amorphous multicomponent oxide with In, Ga and Zn cations in a mole ratio of 4:1:1, O atom (bonded to 2 In and 2 Zn; 2.89 Å from the defect) at an O vacancy holding one H (charge +1; as H on metal; the missing O was bonded to 3 In and 1 Ga; nearest metals In at 2.2 Å, In at 2.3 Å, Zn at 2.8 Å, In at 2.8 Å and Ga at 3.3 Å) by r2SCAN (remark: such values missed their lab check; a learned potential made the glass) => ¹⁷O quadrupole coupling constant (C_Q) 1.35 MHz, η_Q 0.89
amorphous In-Ga-Zn oxide (In:Ga:Zn = 2:1:1), O atom (bonded to 1 In, 2 Ga and 1 Zn; 3.55 Å from the defect) at interstitial H (charge -1; as a hydroxyl; nearest metals In at 2.5 Å, Zn at 2.6 Å, Ga at 2.6 Å, In at 2.6 Å and In at 3.0 Å) by HSE06 on r2SCAN geometries (remark: such values missed their lab check; a learned potential made the glass; it may ionize in a larger cell; metals trap two of the electrons, and in HSE06 such forms are almost never as stable as charge +1; includes a lasting rearrangement of the glass) => ¹⁷O quadrupole coupling constant (C_Q) 3.42 MHz
amorphous InGaZnO4 of low density (5.53 g/cm³), O atom (bonded to 2 In and 1 Ga at 1.86 to 2.16 Å), defect-free, quenched sample 1 by r2SCAN (remark: such values missed their lab check; a learned potential made the glass) => ¹⁷O quadrupole coupling constant (C_Q) 5.27 MHz, η_Q 0.70
amorphous multicomponent oxide with In, Ga and Zn cations in a mole ratio of 5:1:6, O atom (bonded to 3 In and 1 Zn at 1.98 to 2.28 Å), defect-free, quenched sample 3 by r2SCAN (remark: such values missed their lab check; a learned potential made the glass) => ¹⁷O quadrupole coupling constant (C_Q) 3.00 MHz, η_Q 0.75
indium gallium oxide (amorphous, 1 In per 1 Ga), O atom (bonded to 2 In and 1 Ga; 3.81 Å from the defect) at an O vacancy (charge 0; the missing O was bonded to 4 In; nearest metals In at 1.7 Å, In at 2.1 Å, In at 2.5 Å, In at 2.6 Å and Ga at 3.8 Å) by HSE06 on r2SCAN geometries (remark: such values missed their lab check; a learned potential made the glass; includes a lasting rearrangement of the glass) => ¹⁷O quadrupole coupling constant (C_Q) -3.99 MHz
amorphous multicomponent oxide with In, Ga and Zn cations in a mole ratio of 3:1:1, O atom (bonded to 2 In and 1 Ga; 2.68 Å from the defect) at interstitial H (charge +1; as a hydroxyl; nearest metals In at 2.5 Å, Ga at 2.6 Å, In at 2.7 Å, In at 2.7 Å and In at 2.8 Å) by r2SCAN (remark: such values missed their lab check; a learned potential made the glass) => ¹⁷O quadrupole coupling constant (C_Q) 5.56 MHz, η_Q 0.74
amorphous multicomponent oxide with In, Ga and Zn cations in a mole ratio of 1:3:2, O atom (bonded to 1 In and 3 Zn at 1.96 to 2.11 Å), defect-free, quenched sample 3 by r2SCAN (remark: such values missed their lab check; a learned potential made the glass; the sign means little, as η is near 1) => ¹⁷O quadrupole coupling constant (C_Q) 1.94 MHz, η_Q 0.99
amorphous In-Ga-Zn oxide (In:Ga:Zn = 2:2:1), O atom (bonded to 3 In and 1 Zn; 3.16 Å from the defect) at interstitial H (charge +1; as a hydroxyl; nearest metals Ga at 2.4 Å, In at 2.6 Å, In at 2.7 Å, In at 3.0 Å and Ga at 3.3 Å) by r2SCAN (remark: such values missed their lab check; a learned potential made the glass; includes a lasting rearrangement of the glass) => ¹⁷O quadrupole coupling constant (C_Q) -2.82 MHz, η_Q 0.21